Li2RhGa [F-43m], +2.4% biaxial strain in the (001) plane, other dimensions held
functional: HSE12s
N(E) within ~0.2 eV of E_F: 0.289 states/eV per atom
Fermi velocity averaged over the Fermi surface: 9.055 10⁵ m/s
elastic strain energy: 7.375 meV atom⁻¹
avg. in-plane stress (+ = tension): 3.911 GPa

La2FeGaC [P4/mmm, tetragonal]
functional: DFT-PBEsol
N(E) within ~0.2 eV of E_F: 0.616 states/eV per atom
spin polarization near the Fermi level: 3.11 %
largest local magnetic moment (spin contribution): 0.612 μB

Pt3SSe3Te2 [Cm, monoclinic], (001) in-plane biaxial strain of +2%, no out-of-plane cell relaxation
functional: rMS-RPBEl
N(E) within ~0.2 eV of E_F: 0.305 states/eV per atom

Mn2Li3Au3 [Pmmm, orthorhombic]
functional: DFT-HSE06
remark: not the ground state
N(E) within ~0.2 eV of E_F: 0.300 states/eV per atom
spin polarization near the Fermi level: -14.85 %
largest local magnetic moment (spin contribution): 4.579 μB

CN [P63mc]
functional: vdW-DF-cx
N(E) within ~0.2 eV of E_F: 0.430 states/eV per atom
Fermi velocity averaged over the Fermi surface: 5.225 10⁵ m/s

LaYCu4Si4 [Cmmm, orthorhombic]
functional: HISS
N(E) within ~0.2 eV of E_F: 0.192 states/eV per atom

PbHg4S5 [I4/mmm], at 1 GPa
functional: DFT (LDA)
N(E) within ~0.2 eV of E_F: 0.276 states/eV per atom

Hf6IrCo [I4/mmm]
functional: DFT-r2SCAN
N(E) within ~0.2 eV of E_F: 1.048 states/eV per atom
largest local magnetic moment (spin contribution): 0.001 μB

K3OsS4 [I4/mmm, tetragonal]
functional: DFT-r2SCAN
N(E) within ~0.2 eV of E_F: 0.505 states/eV per atom
spin polarization near the Fermi level: 49.28 %
largest local magnetic moment (spin contribution): 0.890 μB

Sr2Zn3Ga4Pb [P-4m2, tetragonal]
functional: mBEEF
N(E) within ~0.2 eV of E_F: 0.328 states/eV per atom

FeNbF6 [Fm-3m, cubic], at 6 GPa
functional: rVV10
N(E) within ~0.2 eV of E_F: 0.585 states/eV per atom
spin polarization near the Fermi level: -100 %
largest local magnetic moment (spin contribution): 3.453 μB

Sr4Ni3As [Pmm2, orthorhombic], lattice fixed to that of Sr4Ni3P
functional: HISS+SOC
N(E) within ~0.2 eV of E_F: 0.374 states/eV per atom

Hf2Mn3Fe [R-3m, rhombohedral]
functional: DFT-r2SCAN
N(E) within ~0.2 eV of E_F: 0.767 states/eV per atom
spin polarization near the Fermi level: 53.12 %
largest local magnetic moment (spin contribution): 1.766 μB

V5Te4 [I4/m, tetragonal], [001]–[110] shear strain: +1.5%
functional: DFT-r2SCAN
remark: doubtful: the cells may be in different spin or electronic states, so their differences needn't come from the stated change
N(E) within ~0.2 eV of E_F: 0.413 states/eV per atom
spin polarization near the Fermi level: -17.97 %
largest local magnetic moment (spin contribution): 1.674 μB

PdAuAg2In6 [P2]
functional: optB86b-vdW
remark: doubtful: the k-mesh, or the interpolation on it, may be too coarse
N(E) within ~0.2 eV of E_F: 0.364 states/eV per atom

NiAgPd2In2 [P3m1, trigonal]
functional: rMS-RPBEl
N(E) within ~0.2 eV of E_F: 0.450 states/eV per atom